When the hydrogen–hydrogen complex (H_i–H_i) in zincblende zinc selenide in F-43m (in its lowest form at each charge) is calculated with HSE06 (remark: not checked against measurements), the ΔE^f (q = 0, hydrostatic, ΔV/V_0 = -1.5%) is 38 meV, the ΔE^f (q = 0, hydrostatic, ΔV/V_0 = +1.5%) is -37 meV, the formation energy shift for q = 0 under -2% in-plane biaxial strain on (001), energetically preferred orientation is 46 meV, the formation energy shift for q = 0 under +2% in-plane biaxial strain on (001), energetically preferred orientation is -46 meV, the E_form(ε = -1%) − E_form(ε = 0), uniaxial σ ∥ [110], q = 0, lowest-energy orientation is 9 meV and the E_form(ε = +1%) − E_form(ε = 0), uniaxial σ ∥ [110], q = 0, lowest-energy orientation is -14 meV. When the iron–aluminum complex (Fe_i–Al_Si) in c-silicon (in its lowest form at each charge) is calculated with HSE06, the ΔE^f (q = 0, hydrostatic, ΔV/V_0 = -1.5%) is 87 meV, the ΔE^f (q = 0, hydrostatic, ΔV/V_0 = +1.5%) is -84 meV, the formation energy shift for q = 0 under -2% in-plane biaxial strain on (001), energetically preferred orientation is 138 meV, the formation energy shift for q = 0 under +2% in-plane biaxial strain on (001), energetically preferred orientation is -147 meV, the E_form(ε = -1%) − E_form(ε = 0), uniaxial σ ∥ [110], q = 0, lowest-energy orientation is 21 meV and the E_form(ε = +1%) − E_form(ε = 0), uniaxial σ ∥ [110], q = 0, lowest-energy orientation is -45 meV. When Si on Ga's site next to interstitial O in β-Ga2O3 in C2/m (in its lowest form at each charge) is calculated with HSE06 (remark: not checked against measurements), the hydrostatic strain-induced shift in formation energy for charge state q = -1 at ΔV/V = -1.5%, with E_F at the valence band maximum is 104 meV, the hydrostatic strain-induced shift in formation energy for charge state q = -1 at ΔV/V = +1.5%, with E_F at the valence band maximum is -106 meV, the formation enthalpy change of the defect in charge state -1 with +2% equibiaxial strain in the (001) plane, Fermi energy at the valence-band edge is -309 meV, the ΔE_f (q = -1, E_F = E_VBM) at -1% strain under uniaxial stress along [100] is 2 meV and the ΔE_f (q = -1, E_F = E_VBM) at +1% strain under uniaxial stress along [100] is -4 meV. When a substitutional manganese impurity at the gallium site (Mn_Ga) in hexagonal gallium nitride (in its lowest form at each charge) is calculated with HSE06 (remark: not checked against measurements), the hydrostatic strain-induced shift in formation energy for charge state q = +1 at ΔV/V = -1.5%, with E_F at the valence band maximum is -6 meV, the hydrostatic strain-induced shift in formation energy for charge state q = +1 at ΔV/V = +1.5%, with E_F at the valence band maximum is 4 meV, the formation enthalpy change of the defect in charge state +1 with -2% equibiaxial strain in the (001) plane, Fermi energy at the valence-band edge is -62 meV, the formation enthalpy change of the defect in charge state +1 with +2% equibiaxial strain in the (001) plane, Fermi energy at the valence-band edge is 5 meV, the E_form(ε = -1%) − E_form(ε = 0), uniaxial σ ∥ [100], q = +1, E_F = E_V, lowest-energy orientation is 20 meV and the E_form(ε = +1%) − E_form(ε = 0), uniaxial σ ∥ [100], q = +1, E_F = E_V, lowest-energy orientation is -24 meV. We ran HSE06 on a vacant indium site (Va_In) in IGZO (InGaZnO4) in P2/m (with its cations ordered, in its lowest form at each charge) (remark: a doubtful state; the supercell may bias an open shell's anisotropy; not checked against measurements) and found that its ΔE^f (q = 0, hydrostatic, ΔV/V_0 = -1.5%) is 112 meV, its ΔE^f (q = 0, hydrostatic, ΔV/V_0 = +1.5%) is -143 meV, its change in defect formation energy at -2% biaxial strain in the (001) plane for charge state 0 is -268 meV, its change in defect formation energy at +2% biaxial strain in the (001) plane for charge state 0 is 41 meV, its strain-induced shift in formation energy for charge state q = 0, uniaxial stress along [100], ε = -1% is -34 meV and its strain-induced shift in formation energy for charge state q = 0, uniaxial stress along [100], ε = +1% is 20 meV. When the vacancy–nitrogen complex (Va_Y–N_O) in cubic yttrium oxide (in its lowest form at each charge) is calculated with HSE06 (remark: the supercell may bias an open shell's anisotropy; not checked against measurements), the ΔE^f (q = 0, hydrostatic, ΔV/V_0 = -1.5%) is 58 meV, the ΔE^f (q = 0, hydrostatic, ΔV/V_0 = +1.5%) is -76 meV, the formation energy shift for q = 0 under -2% in-plane biaxial strain on (001), energetically preferred orientation is -98 meV, the formation energy shift for q = 0 under +2% in-plane biaxial strain on (001), energetically preferred orientation is -268 meV, the E_form(ε = -1%) − E_form(ε = 0), uniaxial σ ∥ [110], q = 0, lowest-energy orientation is -87 meV and the E_form(ε = +1%) − E_form(ε = 0), uniaxial σ ∥ [110], q = 0, lowest-energy orientation is -69 meV. When Ni on Al's site in B2 NiAl in Pm-3m is calculated with PBEsol (remark: not checked against measurements), the change in defect formation energy at -1.5% volumetric strain under hydrostatic deformation is -52 meV, the change in defect formation energy at +1.5% volumetric strain under hydrostatic deformation is 50 meV, the formation energy shift under -2% in-plane biaxial strain on (001) is -101 meV, the formation energy shift under +2% in-plane biaxial strain on (001) is 3 meV, the change in defect formation energy at -1% strain under uniaxial stress along [100] is -12 meV and the change in defect formation energy at +1% strain under uniaxial stress along [100] is 3 meV. When a substitutional zinc impurity at the copper site (Zn_Cu) in cuprite cuprous oxide (in its lowest form at each charge) is calculated with HSE06 (remark: the supercell may bias an open shell's anisotropy; not checked against measurements), the ΔE^f (q = 0, hydrostatic, ΔV/V_0 = -1.5%) is 37 meV, the ΔE^f (q = 0, hydrostatic, ΔV/V_0 = +1.5%) is -41 meV, the formation energy shift for q = 0 under -2% in-plane biaxial strain on (001), energetically preferred orientation is -10 meV, the formation energy shift for q = 0 under +2% in-plane biaxial strain on (001), energetically preferred orientation is -43 meV, the E_form(ε = -1%) − E_form(ε = 0), uniaxial σ ∥ [110], q = 0, lowest-energy orientation is -6 meV and the E_form(ε = +1%) − E_form(ε = 0), uniaxial σ ∥ [110], q = 0, lowest-energy orientation is -12 meV.